First-principles data

Pt1 Ti5 in Cmmm, orthorhombic
functional: r²SCAN
(ρλ)_max (worst transport axis): 27.0 ×10⁻¹⁶ Ω m²

Al1 C2 In1 Mo4 in P6̄m2, hexagonal
functional: r²SCAN
reflectivity (450 nm): 45 %
reflectivity (550 nm): 40 %
reflectivity (633 nm): 56 %
reflectivity (650 nm): 58 %

C₂₆H₂₀N₂O₈ in P1̄, triclinic
functional: r²SCAN+rVV10
nearest-neighbour bond length d(H–O): 1.02 angstrom
nearest-neighbour bond length d(C–H): 1.08 angstrom
nearest-neighbour bond length d(C–O): 1.23 angstrom
nearest-neighbour bond length d(C–N): 1.33 angstrom
first-neighbor distance r(C–C): 1.38 angstrom

Al1 H1 O4 Sr3 in I4/mcm, tetragonal
functional: r²SCAN
electron DOS mass m_de: 1.9 m_e
conduction-band effective DOS at 300 K: 6.4e+19 cm^-3
energy distance from the lowest conduction band to the next: 0.04 eV
effective mass of holes: 2.4 m_e
m_h* (DOS): 4.9 m_e
N_v at 300 K: 2.8e+20 cm^-3

Ba2 O6 Sb1 Tb1 in Fm3̄m, cubic
functional: r²SCAN
average volume of barium atoms by Bader partitioning: 23.0 Å³
average volume of terbium atoms by Bader partitioning: 13.1 Å³
average volume of antimony atoms by Bader partitioning: 8.7 Å³
average volume of oxygen atoms by Bader partitioning: 13.9 Å³

Cd1 Ce6 S14 Si2 in P3, trigonal
functional: r²SCAN
nearest-neighbour bond length d(Si–S): 2.10 angstrom
nearest-neighbour bond length d(Cd–S): 2.68 angstrom
nearest-neighbour bond length d(Ce–S): 2.87 angstrom

Au1 Pd1 Pt1 Sn1 in F4̄3m, cubic
functional: r²SCAN
ΔE_f: -0.29 eV atom⁻¹

RbAg2PSe2S2 in C2
functional: r²SCAN+rVV10
occupied Se 4p band center relative to the valence band maximum: -3.09 eV
n(S 3p) per atom summed over filled states: 4.7
occupied S 3p band center relative to the valence band maximum: -3.66 eV

Ba2 Bi2 O1 Zn2 in P6₃/mmc, hexagonal
functional: HSE
calculated minimum direct energy gap: 0.36 eV
calculated band gap in the presence of spin-orbit coupling: 0.00 eV

Cu4 Si2 Sn2 Y3 in Immm, orthorhombic
functional: r²SCAN
n(Y 4d) per atom summed over filled states: 2.2
centre of gravity of the occupied Y 4d states with respect to the Fermi energy: -2.57 eV
n(Cu 3d) per atom summed over filled states: 9.7
centre of gravity of the occupied Cu 3d states with respect to the Fermi energy: -3.39 eV
n(Sn 5s) per atom summed over filled states: 1.4
centre of gravity of the occupied Sn 5s states with respect to the Fermi energy: -7.91 eV

Ag2InGa2 in P63/mmc
functional: r²SCAN
energy width ΔE of the hyperbolic window: 0.00 eV
average interband contribution to Im(ε) in the 800–2500 nm range: 39

Fe1 Nb6 Sn2 in P6̄2m, hexagonal
functional: r²SCAN
average Nb Bader charge: 0.60 e
average Fe Bader charge: -1.37 e
average Sn Bader charge: -1.12 e